{"compound": "macedonite (PbTiO3)", "system": "Sb_Ti", "method": "DD-RSH-CAM", "remark": "this method missed its lab check", "transition level above valence band (+1/-1) [eV]": 2.61, "transition level below conduction band (+1/-1) [eV]": 1.27}